compound	space group	method	remark	result
Al$_2$Mg$_2$Pt$_3$	R$\bar{3}$m, No. 166	r²SCAN	-	ρλ product along the least favorable axis 116 ×10⁻¹⁶ Ω m²
HfInO$_6$Ta	P$\bar{3}$1c, No. 163	r²SCAN	-	d$_{NN}$(Ta–O) 1.99 Å; d$_{NN}$(Hf–O) 2.08 Å; d$_{NN}$(In–O) 2.21 Å
As$_2$CrHf	P$\bar{3}$m1, No. 164	r²SCAN	-	N(E$_F$) including spin-orbit coupling 0.35 per eV per atom
FeRbSe$_3$Ta	P2$_1$/m, No. 11	r²SCAN	-	energy above the ground-state hull 43 meV per atom; cohesive energy 4.44 eV/atom; calculated density 6.37 g/cm³; DFT+SOC formation energy -0.946 eV/atom
HfPt$_4$Sb$_4$Ti$_2$	I$\bar{4}$2m, No. 121	r²SCAN	-	K$_0$ 131 GPa
Ba$_2$Ga$_6$NiRh	R$\bar{3}$m, No. 166	r²SCAN	-	G 37.7 GPa; Young's modulus of elasticity 96.7 GPa; Poisson's ratio (μ) 0.28; calculated density 6.62 g/cm³; modulus of hydrostatic compression 74.3 GPa; universal elastic anisotropy index 1.2
Cu$_2$MnSe$_3$SnTe	Cm, No. 8	r2SCAN+rVV10	-	magnitude of the Mn quadrupole coupling constant 12.4 MHz; highest pure quadrupole resonance frequency of manganese 3.63 MHz; V$_{zz}$(Sn) -2.87 ×10²¹ V/m²; asymmetry parameter η of the Sn EFG tensor 0.27; V$_{zz}$(Te) 44.7 ×10²¹ V/m²; asymmetry parameter η of the Te EFG tensor 0.08
Ge$_4$Ir$_3$Ni	Pm, No. 6	r²SCAN	-	unscreened Drude plasma frequency ħω_p 3.73 eV; lowest bare plasma energy over all polarisations 2.01 eV; lowest plasmon energy 21.04 eV; solar absorptance of an opaque sample 50 %; VLT (10 nm film) 28 %; width of the photon-energy range with hyperbolic dispersion 0.03 eV
AlLa$_2$Pt	Amm2, No. 38	r²SCAN	-	V$_{zz}$(Al) -1.09 ×10²¹ V/m²; asymmetry parameter η of the Al EFG tensor 0.43; magnitude of the Al quadrupole coupling constant 3.87 MHz; highest pure quadrupole resonance frequency of aluminum 1.12 MHz
AsGePd$_2$Sr	I4mm, No. 107	r²SCAN	-	elastic modulus c$_{11}$ 154 GPa; elastic modulus c$_{12}$ 40.7 GPa; elastic modulus c$_{13}$ 71.0 GPa; elastic modulus c$_{33}$ 134 GPa; elastic modulus c$_{44}$ 42.7 GPa; elastic modulus c$_{66}$ 22.0 GPa
AcAlH$_6$	R$\bar{3}$m, No. 166	r²SCAN	-	mean Bader atomic volume of actinium 22.9 Å3; mean Bader atomic volume of aluminum 4.5 Å3; mean Bader atomic volume of hydrogen 9.5 Å3
C3H9Al3NO14P3	Cc	r2SCAN+rVV10 shifted to the HSE06 gap	-	photon energy at which the direct absorption coefficient reaches 1 μm⁻¹ 6.64 eV; calculated offset of the absorption onset above the band gap 0.02 eV; photon energy at which the direct absorption coefficient reaches 10 μm⁻¹ 6.65 eV; linear absorption coefficient (direct transitions, 589 nm) 0.00 per μm; photovoltaic efficiency limit of a 0.5 μm film from direct optical transitions 0.0 %
AlSnV$_4$	Cmmm, No. 65	r²SCAN	-	closest V–V contact distance 2.56 Å; d$_{NN}$(V–Al) 2.77 Å; d$_{NN}$(V–Sn) 2.77 Å
elpasolite Cl$_6$Cs$_2$LiU	-	r2SCAN+U	-	magnetic moment 0.30 μB per atom
As$_2$CaNi$_2$Sr	P$\bar{3}$m1, No. 164	r²SCAN	-	PDOS(E$_F$) of strontium 4d orbitals per eV per atom of Sr 0.24; PDOS(E$_F$) of calcium 3d orbitals per eV per atom of Ca 0.23; PDOS(E$_F$) of nickel 3d orbitals per eV per atom of Ni 1.12; PDOS(E$_F$) of arsenic 4s orbitals per eV per atom of As 0.018; PDOS(E$_F$) of arsenic 4p orbitals per eV per atom of As 0.54
Cs$_2$LiO$_4$V	Cmc2$_1$, No. 36	r²SCAN	-	elastic modulus c$_{11}$ 83.9 GPa; elastic modulus c$_{12}$ 17.7 GPa; elastic modulus c$_{13}$ 15.0 GPa; elastic modulus c$_{22}$ 45.5 GPa; elastic modulus c$_{23}$ 19.8 GPa; elastic modulus c$_{33}$ 64.7 GPa
SiTa$_2$Zr	Cmcm, No. 63	r²SCAN	-	average volume per atom 18.1 Å³/atom
HoAu2Si2	I4/mmm	r²SCAN	-	N(E$_F$) including spin-orbit coupling 0.23 per eV per atom
B$_2$FeNi$_8$	C2/m, No. 12	r²SCAN	-	V$_{zz}$(Fe) 1.25 ×10²¹ V/m²; asymmetry parameter η of the Fe EFG tensor 0.01; V$_{zz}$(B) 0.34 ×10²¹ V/m²; asymmetry parameter η of the B EFG tensor 0.86; magnitude of the B quadrupole coupling constant 0.332 MHz; highest pure quadrupole resonance frequency of boron 0.185 MHz
BiCa$_2$Pd$_4$Sn$_3$	P$\bar{4}$m2, No. 115	r²SCAN	-	plasma frequency ω$_p$ 4.77 eV; Fermi-surface rms average of v$_F$ 6.79 ×10⁵ m/s; ρλ 15.2 ×10⁻¹⁶ Ω m²; minimum plasma frequency 2.90 eV; maximum plasma frequency 5.48 eV; ρλ along the most favorable axis 11.5 ×10⁻¹⁶ Ω m²
Ag$_2$Br$_6$CeCs	R3, No. 146	r2SCAN+U	-	E$_{form}$ -1.47 eV/atom
Au$_2$CuPd$_5$	I4/mmm, No. 139	r²SCAN	metallic, and in good metals electrons carry most of the heat	electronic contribution to the thermal conductivity at 300 K (Wiedemann–Franz law) 130 W m⁻¹ K⁻¹; ratio of bulk to shear moduli (K/G) 3.38; compressional wave velocity 4.26 km/s; S-wave velocity V$_S$ 1.96 km/s; v$_m$ 2.21 km/s; Debye temperature θ$_D$ 266 K; minimum phonon thermal conductivity 0.74 W m⁻¹ K⁻¹
AgCa$_3$O$_4$	Pm$\bar{3}$m, No. 221	r²SCAN	-	mean Bader atomic volume of silver 16.1 Å3; mean Bader atomic volume of calcium 11.3 Å3; mean Bader atomic volume of oxygen 14.2 Å3
Br$_8$Co$_2$RbSc	C2/m, No. 12	HSE	-	magnitude of the largest Co magnetic moment within atomic spheres 2.60 μ_B